chalcopyrite ZnSiAs2, B incorporated on the Zn sublattice, 1 out of 8 by vdW-DF (remark: doubtful: it includes the strain energy of another functional's geometry) => substitution energy 2.40 eV
hexagonal Nb4Ag3 (space group P6/mmm, hexagonal) by r²SCAN+rVV10 => formation energy 0.31 eV/atom
trigonal CsRbZn2P2 (space group P-3m1, trigonal), K atom occupying a Cs lattice site (K_Cs), sublattice concentration 1/4 by HSE06 hybrid DFT => calculated widest gap near the Fermi level 1.112 eV, calculated gap between filled and empty levels 1.112 eV
rhombohedral Ga3Al5As6Sb2 (space group R3m, rhombohedral), Ge atom occupying an As lattice site (Ge_As) (site 4 of 6), dopant: Ge, 5.56% by WC => calculated widest gap near the Fermi level 0.236 eV, calculated gap between filled and empty levels 0.000 eV